Nb₂B (I4/mcm); r²SCAN; ρ 7.92 g cm⁻³; E_compound − E_competing phases 91 meV atom⁻¹; atomisation energy per atom 6.83 eV atom⁻¹; DOS at EF 0.55 per eV per atom
Hg₄CdTe₅ (I4̄m2); r2SCAN+rVV10; ρ 7.43 g cm⁻³; E_compound − E_competing phases 2 meV atom⁻¹; atomisation energy per atom 1.91 eV atom⁻¹; DOS at EF 0.00 per eV per atom